Simulation summary

According to r2SCAN+D3(BJ), HfTi3O8 (space group Immm, orthorhombic) has an enthalpy of mixing ΔH_mix from the P42/mnm end members TiO2 and HfO2 of 20.24 meV atom⁻¹.